Simulation summary

Calculations on substitutional Mn on the Ta site (Mn_Ta) in TiTaNbRu3 (P4mm) (sublattice concentration 1/4) with r2SCAN+rVV10 yield a density of states within about 0.4 eV of the Fermi energy of 0.635 states/eV per atom, a spin polarization near EF of 9.24 %, a total magnetic moment per cell of 5.575 Bohr magnetons and a largest atomic spin magnetic moment of 4.050 Bohr magnetons.

With DFT-HSE06, we obtain for the (100) surface plane of BaPdGe3 (I4mm) (film thickness 9.1 Å) a calculated bandgap of 0.00 eV.

With DFT-HSE06, we obtain for the (100) surface plane of HfRhPtIn (I-4m2) (film thickness 6.3 Å) an E_vac − EF of 4.17 eV.

With DFT-HSE06, we obtain for substitutional S on the N site (S_N) in Ca2PtAuN (P4/mmm) (sublattice concentration 1/8) a density of states within about 0.4 eV of the Fermi energy of 0.320 states/eV per atom.

With DFT-r2SCAN, we obtain for the (001) surface of Pt5B2 (C2/c) (11.4 Å film) an average nearest-neighbor distance ⟨dNN⟩ of 2.086 Å, a slab thickness d between the centres of the outermost atoms of 10.19 Å and a smallest interatomic separation of 1.974 Å.

Calculations on substitutional Bi on the Hf site (Bi_Hf) in ordered Hf0.5Ti0.5Te2 (P2/m) (sublattice concentration 1/4) with r2SCAN+SOC yield a density of states within about 0.4 eV of the Fermi energy of 0.286 states/eV per atom.

Calculations on Ca2RuIrO6 (C2/m) with M06-SX (remark: doubtful) yield a magnetization M of 0.10 Bohr magnetons per atom.

Calculations on Sr2AuIn3 (Cm) with HSEsol yield a density of states within about 0.4 eV of the Fermi energy of 0.399 states/eV per atom.

With DFT-r2SCAN, we obtain for the (100) surface of ScZr2Co (Pnma) (15.4 Å film) a density of states within about 0.2 eV of the Fermi energy of 1.162 states/eV per atom.

Calculations on Cs2MoF5 (P4/mmm) with AM05 yield a largest atomic spin magnetic moment of 2.516 Bohr magnetons.

Calculations on substitutional In on the Mg site (In_Mg) in MgHf2Zr (P4mm) (sublattice concentration 1/9) with TM (remark: doubtful: it includes the strain energy of another functional's geometry) yield a ΔE_sub of -1.05 eV.

With DFT-PBEsol, we obtain for substitutional Ag on the Pt site (Ag_Pt) in Mg4Pt2PdAu (R-3m) (sublattice concentration 1/8) a density of states within about 0.4 eV of the Fermi energy of 0.332 states/eV per atom.

With DFT-HSE06, we obtain for substitutional Al on the Co site (Al_Co) in CuCoSnS4 (Imma) (sublattice concentration 1/4) a calculated max. energy gap near EF of 1.422 eV and a calculated HOMO-LUMO energy gap ΔEHL of 1.422 eV.

With HSEsol, we obtain for the (010) surface of Ta2Au (Fmmm) (10.6 Å film) a calculated bandgap of 0.00 eV.

Calculations on substitutional Fe on the Ir site (Fe_Ir) (site 1 of 2) in Sc2Ir3Rh3B4 (P2/m) (sublattice concentration 1/6) with DFT (LDA) (remark: doubtful: it includes the strain energy of another functional's geometry) yield a ΔE_sub of 0.21 eV.

With PET-OMat-S (machine-learned potential), we obtain for a neutral In vacancy (next to 12 Cu and 4 In) in Cu8In3Sn (P3m1) (36-atom cell, from the pure elements) a formation energy E_f of 0.24 eV.

With PET-OMat-S (machine-learned potential), we obtain for the (11-20) surface plane of MgPbF6 (R-3) (film thickness 5.3 Å) an E_surf of 0.58 J/m^2.

Calculations on substitutional Sc on the Sn site (Sc_Sn) in Cu2ZnSnSe4 (CZTSe) (I-42m) (sublattice concentration 1/4) with r2SCAN+D3(BJ)-ATM yield a ΔE_sub of -2.80 eV.

Calculations on KPO2H2 (C2/c) with MN12-SX yield a calculated max. energy gap near EF of 6.425 eV and a calculated HOMO-LUMO energy gap ΔEHL of 6.425 eV.

Calculations on neutral antisite Ta on the Zn sublattice (Ta_Zn) (next to 12 Zn) in TaZn7 (Fm-3m) (32-atom supercell) with DFT-r2SCAN yield a mean radial displacement of the defect's first coordination shell (positive outward) of 0.025 Å and a maximum change in position of a host atom of 0.025 Å.

Calculations on the (10-10) surface plane of CaY2Ag6 (P6/mmm) (film thickness 21.0 Å) with DFT (LDA) yield a density of states within about 0.2 eV of the Fermi energy of 0.678 states/eV per atom.

With DFT (LDA), we obtain for Ga3Al4N7 (R-3m) (remark: doubtful: it includes the strain energy of another functional's geometry) a formation energy per atom of -1.26 eV/atom.

With DFT-r2SCAN, we obtain for the (001) surface of B19 WIr (Pmma) (19.2 Å film) an E_surf of 2.65 J/m^2.

Calculations on the (001) surface of Sr2ZnO3 (C2/c) (5.9 Å film) with r2SCAN+D3(BJ)-ATM yield a CBM depth below vacuum of 2.15 eV.

Calculations on the (001) surface plane of Ag2SeO4 (silver selenate) (Fddd) (film thickness 15.7 Å) with HISS yield a calculated smallest direct gap of 3.434 eV.

Calculations on Zr substituting for Nb in NbGe2 (P3212) (1 in 9) with HISS yield a density of states within about 0.4 eV of the Fermi energy of 0.265 states/eV per atom.

Calculations on Na substituting for In in wurtzite InAs (P63mc) (1 in 18) with DFT-r2SCAN yield a length of lattice vector a of 4.311 Å, a unit-cell edge length c of 7.121 Å, a mean dopant–neighbour distance over the 4 closest atoms of 2.760 Å and a change in average atomic volume of 0.635 %.

Calculations on a (100) surface slab of GdVO4 (gadolinium vanadate) (ca. 7 Å thick, outermost oxygen exchanged for selenium) with DFT-r2SCAN yield a largest atomic spin magnetic moment of 6.922 Bohr magnetons.

With GFN1-xTB (tight binding), we obtain for a neutral Se-on-S antisite (site 2 of 4) in Pt5S4Se5Te (P3m1) (45-atom cell) a density of states within about 0.4 eV of the Fermi energy of 0.313 states/eV per atom.

Calculations on Co9B2Ge4 (I-42m) with DFT-PBEsol yield a density of states within about 0.4 eV of the Fermi energy of 0.877 states/eV per atom, a spin polarization near EF of -19.16 % and a largest atomic spin magnetic moment of 0.466 Bohr magnetons.

Calculations on a neutral missing Sc atom (v_Sc) (site 1 of 4) in Sc4Al3N7 (Cm) (42-atom supercell) with DFT (LDA) (remark: doubtful) yield a total magnetic moment per cell of 0.456 Bohr magnetons and a largest atomic spin magnetic moment of 0.059 Bohr magnetons.

Calculations on a (001) surface slab of Mg3PtPd (thickness ≈ 9 Å, indexed as {110} in the underlying tetragonal cell) with DFT-HSE06 yield a density of states within about 0.2 eV of the Fermi energy of 0.311 states/eV per atom.